DFT results

r²SCAN+rVV10 predicts that C19H24N4O3 [P1] has an effective hole mass m<sub>h</sub> parallel to [1−10] of 2.2 mₑ.